{"formula": "gas-phase reaction cyclo[C(CH3)(SiCl3)CHCHCHCH] → cyclo[C(SiCl3)CHCHCHCH] + CH3", "xc": "RPBE//PBE0-D3(BJ)", "remark": "not checked against measurements", "reaction enthalpy at 298 K [kJ/mol]": 243.2}
{"formula": "gas-phase reaction NbF5 + NH3 → NbF4(NH2) + HF", "xc": "PBE0-D3(BJ)", "remark": "not checked against measurements", "reaction enthalpy at 298 K [kJ/mol]": 52.5, "reaction entropy at 298 K and 1 bar [J/(mol K)]": 0}
{"formula": "gas-phase reaction SiCl3OC(CH3)(CHC(CH3)(O)) → CH3CCC(CH3)O + SiCl3OH", "xc": "rev-vdW-DF2//PBE0-D3(BJ)", "remark": "not checked against measurements", "reaction enthalpy at 298 K [kJ/mol]": 149.9}
{"formula": "the gas-phase reaction SiH2(NHtBu)2 + H2O → SiH(NHtBu)2(OH) + H2", "xc": "PBE0-D3(BJ)", "reaction enthalpy at 298 K [kJ/mol]": -93.1, "reaction entropy at 298 K and 1 bar [J/(mol K)]": -30}
{"formula": "gas-phase protolytic ligand exchange between TiBr4 and HN(CH3)2 forming Ti(N(CH3)2)Br3 and HBr", "xc": "r2SCAN-D4//ωB97X-D3(BJ)", "remark": "the same calculation in ωB97M-V missed its lab check on transition metals' reaction enthalpies", "reaction enthalpy at 298 K [kJ/mol]": 31.6}
{"formula": "gas-phase reaction Mo(cyclo[CH2CHCHCHCHCHCH])(CO)2 + cyclo[NHSiH2NHSiH2] → MoH(cyclo[CH2CHCHCHCHCHCH])(cyclo[NSiH2NHSiH2])(CO)2", "case": "second reactant: a molecular model of a silazane ring of two Si; surface modeled: silicon nitride", "xc": "r2SCAN-D4//ωB97X-D3(BJ)", "remark": "not checked against measurements; a structure keeps a stray imaginary mode", "reaction enthalpy at 298 K [kJ/mol]": -50.1}
{"formula": "gas-phase reaction Al(C2H5)2Br → Al(C2H5)(CH2)Br + CH3", "xc": "r2SCAN+rVV10//PBE0-D3(BJ)", "remark": "not checked against measurements", "reaction enthalpy at 298 K [kJ/mol]": 314.1}
{"formula": "the gas-phase reaction Mo(NMe2)4 + HF → MoF(NMe2)3 + HNMe2", "xc": "ωB97M(2)//PBE0-D3(BJ)", "remark": "not checked against measurements", "reaction enthalpy at 298 K [kJ/mol]": -44.4}
{"formula": "gas-phase reaction TaH3Cp2 → TaHCp2 + H2", "xc": "CCSD(T)//PBE0-D3(BJ)", "remark": "not checked against measurements", "reaction enthalpy at 298 K [kJ/mol]": 130.8}
{"formula": "gas-phase reaction AlHF2 → AlF + HF", "xc": "optB88-vdW//PBE0-D3(BJ)", "remark": "the same calculation in ωB97M-V missed its lab check", "reaction enthalpy at 298 K [kJ/mol]": 229.7}
{"formula": "the gas-phase reaction Ir(iPr-amd)(chd) + NH3 → Ir(NH2)(chd) + HiPr-amd", "case": "chd: 1,3-cyclohexadiene, iPr-amd: N,N'-diisopropylacetamidinato", "xc": "CCSD(T)//PBE0-D3(BJ)", "remark": "not checked against measurements", "reaction enthalpy at 298 K [kJ/mol]": 106.6}
{"formula": "gas-phase reaction Sn(NMe2)4 + HF → SnF(NMe2)3 + HNMe2", "xc": "r2SCAN-D4//PBE0-D3(BJ)", "remark": "not checked against measurements", "reaction enthalpy at 298 K [kJ/mol]": -73.6}
{"formula": "gas-phase reaction Al(CH3CH(CH3)O)I2 → Al(CH3)I2 + CH3CHO", "xc": "PBE0-D3(BJ)", "remark": "not checked against measurements", "reaction enthalpy at 298 K [kJ/mol]": 161.5, "reaction entropy at 298 K and 1 bar [J/(mol K)]": 191}
{"formula": "gas-phase reaction TiCp2HMe → TiCp2 + CH4", "xc": "ωB97M(2)//PBE0-D3(BJ)", "remark": "not checked against measurements", "reaction enthalpy at 298 K [kJ/mol]": 10.4}
{"formula": "Rh(CH2CHCH2)3 + SiH2Cl2 → Rh(CH2CHCH2)2Cl + SiH2ClCH2CHCH2 (gas-phase ligand exchange)", "xc": "PW6B95-D3(BJ)//ωB97X-D3(BJ)", "remark": "not checked against measurements", "reaction enthalpy at 298 K [kJ/mol]": 41.6}
{"formula": "gas-phase reaction TaCl5 → TaCl4 + Cl", "xc": "optB88-vdW//PBE0-D3(BJ)", "reaction enthalpy at 298 K [kJ/mol]": 370.4}
{"formula": "the gas-phase reaction Al(CH3CH(CH2)CH3)2I → AlH(CH3CH(CH2)CH3)I + CH3C(CH2)CH3", "xc": "PBE0-D3(BJ)", "remark": "the same calculation in ωB97M-V missed its lab check", "reaction enthalpy at 298 K [kJ/mol]": 121.3, "reaction entropy at 298 K and 1 bar [J/(mol K)]": 183}
{"formula": "MoO2Cl2 + Al(C2H5)3 → MoO2(C2H5)Cl + Al(C2H5)2Cl (gas-phase ligand exchange)", "xc": "PW6B95-D3(BJ)//ωB97X-D3(BJ)", "remark": "not checked against measurements", "reaction enthalpy at 298 K [kJ/mol]": -66.7}
{"formula": "oxidative addition Ru(CH2CHCHCH2)(CO)2(g) + HI(g) → RuH(CH2CHCHCH2)I(CO)2(g)", "xc": "PBE0-D3(BJ)//ωB97X-D3(BJ)", "remark": "the same calculation in ωB97M-V missed its lab check on transition metals' reaction enthalpies; a species has a lower, rearranged form; the path may end in a higher isomer of the product", "reaction enthalpy at 298 K [kJ/mol]": -142.5}
{"formula": "RhCl(CO)2 + AlH(CH3)2 → RhH(CO)2 + Al(CH3)2Cl (gas-phase ligand exchange)", "xc": "PBE0-D3(BJ)//ωB97X-D3(BJ)", "remark": "not checked against measurements", "reaction enthalpy at 298 K [kJ/mol]": -86.4}
{"formula": "gas-phase reaction WOF4 + NH3 → WOF3(NH2) + HF", "xc": "ωB97M(2)//PBE0-D3(BJ)", "remark": "not checked against measurements", "reaction enthalpy at 298 K [kJ/mol]": 53.9}
{"formula": "oxidative addition Pt(CH3)2(g) + SiH2Cl2(g) → Pt(SiH2Cl)(CH3)2Cl(g)", "xc": "ωB97M-V//ωB97X-D3(BJ)", "remark": "this method missed its lab check on transition metals' reaction enthalpies", "reaction enthalpy at 298 K [kJ/mol]": -81.1, "Gibbs energy of reaction at 100 °C and 1 bar [kJ/mol]": -21.1, "Gibbs energy of reaction at 200 °C and 1 bar [kJ/mol]": -3.9, "Gibbs energy of reaction at 300 °C and 1 bar [kJ/mol]": 13.1, "Gibbs energy of reaction at 400 °C and 1 bar [kJ/mol]": 30.2}
{"formula": "gas-phase reaction Nb(CH3)3Cl2 → Nb(CH3)Cl2 + C2H6", "xc": "r2SCAN-D4//PBE0-D3(BJ)", "remark": "not checked against measurements", "reaction enthalpy at 298 K [kJ/mol]": 96.0}
{"formula": "gas-phase protolysis CoCp(CO)2 + CH3OH → Co(CH3O)(CO)2 + CpH", "xc": "PW6B95-D3(BJ)//ωB97X-D3(BJ)", "remark": "the same calculation in ωB97M-V missed its lab check on transition metals' reaction enthalpies", "reaction enthalpy at 298 K [kJ/mol]": 141.4}